Computed values

AuCrF3 in P4/mmm, #123 was studied in r²SCAN+U, where its maximum local moment m_max equals 2.85 μB, its magnetization equals 0.00 T and its absolute DOS spin polarization at EF equals 0.00 %. Sr2DyOsO6 in C2/m, #12 was studied in r2SCAN (remark: 4f moments left out), where its maximum local moment m_max equals 1.38 μB, its magnetization equals 0.00 T and its energetic preference for ferromagnetism over the lowest-lying alternative ordering equals -51 meV per magnetic atom.